When In4Se5 [No. 5] (temperature: 600, bands: hse06, carriers: electrons, doping: 19) is calculated with strained cells' levels (r²SCAN, without spin-orbit coupling), the conduction-band deformation potential is 2.4 eV.

When ordered InAs0.5P0.5 [No. 115] is calculated with phonons at Γ and the response to a field (r²SCAN+rVV10), the static dielectric constant εs (AMSET input) is 13.9 and the effective polar optical phonon energy is 35 meV.

We ran r2SCAN on the (001) surface of Ba2SrOs3Ir3B6 [No. 119] and found that its surface formation energy is 0.79 J/m².

When the (001) surface of Mg2Cu6Si3 [No. 72] is calculated with r2SCAN (remark: perhaps lowered by a distortion), the surface formation energy is 0.93 J/m².

When MoRe3 [No. 194] is calculated with r2SCAN, the V/N is 15.0 Å^3/atom.

We ran r2SCAN on Mg7Si2Bi2 [Fd-3m] and found that its elastic shear modulus is 33 GPa and its E is 80 GPa.

We ran r²SCAN with the coupling to phonons on CaC [No. 15] and found that its γ (r2SCAN) is 1.16 mJ/(mol K²).

We ran r2SCAN on Y2AlTeSeBr3Cl2 [C2/c] and found that its magnetization M is 0.00 μB/atom.

We ran HSE06 on InBP2 [No. 122] and found that its calculated direct gap Eg^dir is 1.44 eV.

When Zr5Cl4 [P-3m1] is calculated with r2SCAN, the heat of formation is -1.34 eV/atom.

When Ca3Y2C10 [No. 71] is calculated with r2SCAN, the bulk modulus is 83 GPa.

We ran r2SCAN on MgBeMn2Ga4Mo3O16 [P3m1] (temperature: 300) (remark: without scattering by spins) and found that its highest principal lattice thermal conductivity (LTC) at 300 K from an r2SCAN phonon BTE calculation is 12.85 W/(m K), its direction-averaged phonon thermal conductivity of the isotopically pure crystal at 300 K from the Boltzmann transport equation with r2SCAN is 11.59 W/(m K), its lattice thermal conductivity κa at 300 K from r2SCAN BTE calculations is 12.85 W/(m K), its r2SCAN lattice thermal conductivity κL in the b direction at 300 K from the phonon Boltzmann equation is 12.85 W/(m K) and its c-axis lattice thermal conductivity at 300 K from the Boltzmann transport equation with r2SCAN is 8.70 W/(m K).